| Crystal | Space group | Case | Functional | Energy of a vacancy of Te in a face [eV] |
|---|---|---|---|---|
| BiGeTe3 | R-3 | element: Te | r2SCAN+rVV10 | 1.22 |